Calculated properties

compound & system & method & remark & internal electric field along the film normal (positive along the polarization) [MV/cm] \\
\hline
a shorted capacitor of wurtzite Al0.67Sc0.33N (0001) between Ti-ended TiN(111) electrodes & 8 cation planes thick, ordered alloy with zigzag chains of the rarer cation, rock-salt TiN strained to fit the film, abrupt single-domain model, with W in place of the metal of the electrode's first plane at its top interface, polarized away from the top interface & PBEsol on r2SCAN+rVV10 geometries & not checked against measurements; the electrode is strained by up to 5.6%; an electrode reconstructed & 5.1 \\